DFT results

At the RPBE level, MnTa [#65] shows a net magnetization of 0.3 Bohr magnetons per atom.
At the PBE+D3 level, ordered In0.5Ga0.5Sb0.5As1.5 [#156] shows a density of states within about 0.2 eV of the Fermi energy of 0.172 states/eV per atom.
Measurements on unstrained MoN (hexagonal) find a density of 9.2 g/cm³ (298 K). According to PBEsol, δ2-MoN (-1% isotropic strain within the (0001) plane) has a lattice constant a of 2.804 angstrom, a lattice parameter c of 5.675 angstrom, a theoretical density of 9.447 g/cm3, a mean NN distance of 2.153 angstrom, a shortest Mo nearest-neighbour distance of 2.153 angstrom and a longest Mo bond length in the first coordination shell of 2.153 angstrom.
At the rev-vdW-DF2 level, Pb4Sb2S5Te2 [R-3m] (-2.4% uniaxial strain along [1-100], other dimensions held) shows a calculated minimum direct band gap of 0.162 eV.
At the r2SCAN+rVV10 level, WMo2ReS8 [#25] shows a density of states within about 0.4 eV of the Fermi energy of 0.244 states/eV per atom.
At the rev-vdW-DF2 level, Cr2OSeI2 [#25] shows a formation enthalpy of -0.7 eV per atom.
According to PW91, WMoN2 [P-3m1] has a density of states within about 0.2 eV of the Fermi energy of 0.436 states/eV per atom and an average v_F of 7.361 10⁵ m/s.
According to PBE, ScNbO4 [#115] has a theoretical density of 5.150 g/cm3, a mean NN distance of 2.015 angstrom, a lattice constant a of 3.516 angstrom, a lattice parameter c of 5.266 angstrom and a ⟨d⟩ from the Sc site to its 4 NNs of 2.056 angstrom.
According to MEAM (force field), Fe2CoNi [#123] (-2.25% isotropic strain within the (001) plane) has a V/N of 11 Å³ per atom.
At the r2SCAN+rVV10 level, ScInO3 [#9] (using the ScBiO3 cell parameters) shows an electron band mass of 0.37 m0.
According to MACE-MPA-0 (machine-learned potential), Co2NBr [#156] has a V/N of 14 Å³ per atom.
According to r²SCAN, In2GaSb3 [#44] has a V/N of 33 Å³ per atom.